Calculated properties

crystal  case  method  remark  result
the reaction MoCpN* → MoN* + (Cp)* on Mo(111)  -  optB88-vdW//rev-vdW-DF2  this method puts whole depositions too far uphill  energy of reaction with all species adsorbed separately 0.39 eV
amorphous Al2O3 with 7.2 OH per nm²  reaction O-H* + Hf(NMe2)4 → O-Hf(NMe2)3* + HNMe2 (Hf(NMe2)4 = tetrakis(dimethylamido)hafnium) at a full inhibitor layer of bis(dimethylamino)dimethylsilane (bound by SiMe2(NMe2)2 + H* → SiC4H12N* + C2H7N; 1.8 per nm²), less one molecule per cell,, 1.11 nm² cell  ωB97M-V//r²SCAN+rVV10  not checked against measurements; one patch of a glass that a learned potential made; other bonds change too; the slab has a lower form  final-state energy with products adsorbed, relative to reactants at infinite separation -3.45 eV; reaction energy between isolated reactants and isolated products -1.70 eV
surface decomposition of CH3I* to CH3* + I* on the Si termination of NbSi2(10-12)  -  optB88-vdW//rev-vdW-DF2  not checked against measurements  energy of reaction with all species adsorbed separately -1.71 eV
a-HfO2 slab with 6.7 surface OH per nm²  reaction O-H* + Hf(NMe2)4 → O-Hf(NMe2)3* + HNMe2 (Hf(NMe2)4 = tetrakis(dimethylamido)hafnium) at a full inhibitor layer of (diethylamino)trimethylsilane (bound by SiMe3(NEt2) + H* → SiC3H9* + C4H11N; 2.5 per nm²), less one molecule per cell,, in-plane cell area 1.19 nm²  HSE06-D3(BJ)//r²SCAN+rVV10  not checked against measurements; includes a rearrangement of the surface; one patch of a glass that a learned potential made  reaction energy between isolated reactants and isolated products -1.65 eV
elementary step C2H2* → CHC* + H* at the Al/Rh-terminated (110) surface of RhAl  -  rev-vdW-DF2  not checked against measurements  energy of reaction with all species adsorbed separately 0.45 eV
the reaction HCO* → CH* + O* on Si-terminated C54-TiSi2(111)  -  RPBE//rev-vdW-DF2  not checked against measurements  energy of reaction with all species adsorbed separately -1.24 eV
CF2(a) → CF(a) + F(a) on the Ir(111) facet  -  optB88-vdW//rev-vdW-DF2  not checked against measurements  energy of reaction with all species adsorbed separately -0.56 eV
hydrogen-passivated silicon (110) surface outside the reaction site  reaction SnH3* → SnH* + H2(g) (elimination from an adsorbed fragment; the group's H leaves with one of its own H atoms) at two bonded surface atoms (Si-SnH3 and Si-H), in-plane supercell area 1.25 nm²  HSE06-D3(BJ)//r²SCAN+rVV10  not checked against measurements; the surface rearranged as it relaxed  overall reaction energy, products separated 0.55 eV; ΔEr to the adsorbed product state, prior to desorption 0.42 eV; energy cost of desorbing the gaseous product from the surface 0.13 eV
hydroxylated m-ZrO2(-111) with 4.5 bridging OH/nm²  reaction Ru(dmbd)(CO)3 → RuC9H10O3* (in which its C bonds to the surface's O; Ru(dmbd)(CO)3 = tricarbonyl(2,3-dimethylbutadiene)ruthenium), in-plane cell area 1.33 nm²  HSE06-D3(BJ)//r²SCAN+rVV10  not checked against measurements  energy of the adsorbed products relative to the separated reactants, with surface annealing -1.08 eV
reaction RuCl* + H* → Ru* + HCl* on Ru/Si-terminated CsCl-type RuSi(110)  -  optB88-vdW//rev-vdW-DF2  this method puts whole depositions too far uphill  energy of reaction with all species adsorbed separately 1.55 eV
reaction Ni(dmap)* → Ni(CH3N(CH3)CHCH(CH3)O)* + H* on Ni/Si-terminated NiSi(111)  dmap: 1-dimethylamino-2-propoxide  RPBE//rev-vdW-DF2  this method puts whole depositions too far uphill  energy of reaction with all species adsorbed separately 0.24 eV
CCHCCHO* + O* → CCHCCO* + OH* on Ru(10-11)  -  optB88-vdW//rev-vdW-DF2  not checked against measurements  energy of reaction with all species adsorbed separately 0.54 eV
SiH2Cl(a) → SiHCl(a) + H(a) on the Rh(211) facet  -  optB88-vdW//rev-vdW-DF2  not checked against measurements; a bond is so stretched that an adsorbate may be little more than its pieces  energy of reaction with all species adsorbed separately -0.34 eV
(001)-(2×1) surface of Si, clean away from the reaction site  reaction H* + H* → H2(g) (recombinative desorption) at the two atoms of one dimer (Si-H and Sn-H), in-plane supercell area 2.36 nm²  r²SCAN+rVV10  not checked against measurements; the surface rearranged as it relaxed  overall reaction energy, products separated 1.28 eV; ΔEr to the adsorbed product state, prior to desorption 1.21 eV; energy cost of desorbing the gaseous product from the surface 0.07 eV
the reaction SiI3* → SiI2* + I* on Ni-terminated δ-Ni2Si(100) (axes b < a < c)  -  RPBE//rev-vdW-DF2  not checked against measurements; a bond is so stretched that an adsorbate may be little more than its pieces  energy of reaction with all species adsorbed separately -0.58 eV
4H-SiC(0001):H (one Si–H bond per topmost Si)  reaction Si-H* + MoOCl4 → Si-MoOCl3* + HCl, in-plane cell area 0.98 nm²  r²SCAN+rVV10  not checked against measurements; on the hexagonally stacked one of this polytype's two terraces; the product isn't quite the equation's  reaction energy between isolated reactants and isolated products 1.84 eV
surface step H2* + I* → HI* + H* over Al-terminated Al3Ta(110)  -  optB88-vdW//rev-vdW-DF2  not checked against measurements  energy of reaction with all species adsorbed separately 1.59 eV
otherwise H-covered Si(001)-2×1  reaction Cl* + H* → HCl(g) (recombinative desorption) at the two atoms of one dimer (Ge-Cl and Ge-H), 2.36 nm² cell  r²SCAN+rVV10  not checked against measurements  overall reaction energy, products separated 2.21 eV; ΔEr to the adsorbed product state, prior to desorption 1.88 eV; energy cost of desorbing the gaseous product from the surface 0.34 eV
surface decomposition of SiH2* to SiH* + H* on the Si termination of CoSi2(111)  -  r²SCAN+rVV10//rev-vdW-DF2  not checked against measurements  energy of reaction with all species adsorbed separately -0.53 eV
amorphous SiCN:H with a hydrogen content of 21 at.% (simulation cell Si46N32C26H28)  reaction Si-H + HF → Si-F + H2 of one molecule with one Si-H bond, cleavage of one 1.48 Å bond chosen for a low-lying product, between an attacked Si bonded to 1 H and 3 N and a leaving H bonded to 1 Si  rev-vdW-DF2 on r²SCAN+rVV10 geometries  the same calculation in r2SCAN+rVV10 missed its lab check on reaction energies; the glass is a bond-switching model; this glass's gap and easiest reactions may be those of defects  E(reacted glass) + E(gas-phase by-product) − E(pristine glass) − E(gas-phase reactant) -1.44 eV
the reaction Ta((CH3)3CN)(NH2)* → Ta(NH2)* + (CH3)3CN* on N-terminated ε-TaN(10-11)  -  r²SCAN+rVV10//rev-vdW-DF2  this method puts whole depositions too far uphill  energy of reaction with all species adsorbed separately 0.27 eV
reaction AlCpCl* → Al(Cp)* + Cl* on Al-terminated Al3Ti(110)  -  rev-vdW-DF2  this method puts whole depositions too far uphill  energy of reaction with all species adsorbed separately 0.28 eV
surface reaction SiHCl2* → SiCl2* + H* on the Si-terminated PtSi(011) surface (axes b < a < c)  -  RPBE//rev-vdW-DF2  not checked against measurements  energy of reaction with all species adsorbed separately -0.15 eV
W (110), bare  reaction MeSH → SMe* + H* (by S-H scission; MeSH = methanethiol), in-plane cell area 1.13 nm²  r²SCAN+rVV10  not checked against measurements  final-state energy with products adsorbed, relative to reactants at infinite separation -3.60 eV
elementary step *SiCl3N(C(CH3)(NCH3))(CH3) → *SiCl2N(C(CH3)(NCH3))(CH3) + *Cl over IrSi(011) (Si-terminated, cell with b < a < c)  -  optB88-vdW//rev-vdW-DF2  not checked against measurements; a lower, chelated state may have been missed  energy of reaction with all species adsorbed separately -1.93 eV
CF2C(O)CHC(CF3)O(a) → CF2C(O)CHC(CF2)O(a) + F(a) on the Cu(111) facet  -  rev-vdW-DF2  not checked against measurements  energy of reaction with all species adsorbed separately 0.28 eV
the reaction Ti(CH3CH(CH3)O)4(NH3)* → Ti(CH3CH(CH3)O)3(NH3)* + CH3CH(CH3)O* on N/Ti-terminated TiN(100)  -  optB88-vdW//rev-vdW-DF2  this method puts whole depositions too far uphill  energy of reaction with all species adsorbed separately 0.89 eV
dissociation of adsorbed C2H5 into CH3CH* and H* on Al-terminated θ-CuAl2(001)  -  RPBE//rev-vdW-DF2  not checked against measurements  energy of reaction with all species adsorbed separately 0.20 eV
a-SiO2 slab with 4.1 surface OH per nm²  reaction [C6H4N3]* + HfCp(NMe2)3 → NMe2* + [C6H4N3]Hf(C5H5)(NMe2)2 (HfCp(NMe2)3 = (cyclopentadienyl)tris(dimethylamido)hafnium) at a full inhibitor layer of benzotriazole (bound by benzotriazole + OH* → C6H4N3* + H2O; 2.1 per nm²), in-plane cell area 1.45 nm²  optB88-vdW//r²SCAN+rVV10  not checked against measurements; one patch of a glass that a learned potential made; the separated products may be too high; the slab has a lower form  reaction energy between isolated reactants and isolated products -0.32 eV
dissociation of adsorbed Mo(CO) into adsorbed Mo and adsorbed CO on the Si-terminated Mo3Si(110) surface  -  RPBE//rev-vdW-DF2  this method puts whole depositions too far uphill  energy of reaction with all species adsorbed separately 0.18 eV
amorphous TiO2 with 4.1 OH per nm²  reaction O-H* + HfCl4 → O-HfCl3* + HCl at a full inhibitor layer of butylphosphonic acid (bound by BuPO3H2 + OH* → PC4H10O3* + H2O; 3.4 per nm²), 1.46 nm² cell  optB88-vdW//r²SCAN+rVV10  not checked against measurements; a surface atom is drawn up, over an unknown barrier; one patch of a glass that a learned potential made; other bonds change too  reaction energy between isolated reactants and isolated products 0.86 eV
reaction SiH2OC(CH3)(CHC(CH3)(O))* → acac* + SiH2* on Sc/Si-terminated ScSi(010) (axes c < a < b)  acac: acetylacetonate  RPBE//rev-vdW-DF2  not checked against measurements; the program warned about an electronic state  energy of reaction with all species adsorbed separately -0.67 eV